## monoclinic zirconia (No. 14), Cl–N defect pair (ClO–NO), charge +3, spin 1/2, on the O site with 3 Zr at a mean 2.09 Å and the O site with 3 Zr at a mean 2.09 Å, about C1 symmetry, nucleus: Zr with 7 O at 2.07 to 2.29 Å, 3.02 Å from the atom with the most spin
r2SCAN on HSE06 geometries results
remark: the isotropic part is numerically unsure by about 3 MHz; the isotropic part lacks core polarization; in a test radical the isotropic part was over 25% off the all-electron value
isotropic ⁹¹Zr hyperfine coupling a: -10.8 MHz

## HZO (No. 7), La–Si defect pair (LaHf–SiHf), polar orthorhombic phase, Hf and Zr in alternate (001) planes, charge 0, spin 1/2, about C1 symmetry, nucleus: Zr with 7 O at 2.05 to 2.26 Å, 2.26 Å from the atom with the most spin
DD-PBE0 on HSE06 geometries results
remark: a lower, rearranged state exists; the isotropic part is numerically unsure by about 3 MHz; the isotropic part lacks core polarization
isotropic ⁹¹Zr hyperfine coupling a: 9.99 MHz